First-principles data

DFT-r2SCAN predicts that Ba and Sn on each other's sites in Ruddlesden-Popper Ba2SnO4 (I4/mmm) (charge: 0) has a formation energy of a close antisite pair of 6.66 eV.

DFT-r2SCAN gives Ga and Ge on each other's sites in Co2Ga2Ge (P-3m1) (charge: 0) a formation energy of a close antisite pair of 0.13 eV.

DFT-r2SCAN predicts that the Al–Sr exchange defect in magnetoplumbite-type SrAl12O19 (charge: 0) (remark: ends as another defect, in which an exchanged atom lies far from the site that it was given) has a formation energy of a close antisite pair of 6.65 eV.

r²SCAN+U gives the Fe–V exchange defect in CaLaFeVO6 (No. 7) (charge: 0) a formation energy of a close antisite pair of 0.05 eV.

DFT-r2SCAN predicts that the Ge–Pt exchange defect in La3Pt2Zn2Ge4 (No. 71) (charge: 0) has a formation energy of a close antisite pair of 0.08 eV.

DFT-r2SCAN gives Al and Co on each other's sites in Co20Al3B6 (Fm-3m) (charge: 0) a formation energy of a close antisite pair of 0.30 eV.

r²SCAN+rVV10 predicts that the As–S exchange defect in AsS2 (No. 4) (charge: 0) has a formation energy of a close antisite pair of 1.17 eV.

r²SCAN+rVV10 predicts that the Ga–In exchange defect in In3GaSb4 (No. 215) (charge: 0) has a formation energy of a close antisite pair of -0.06 eV.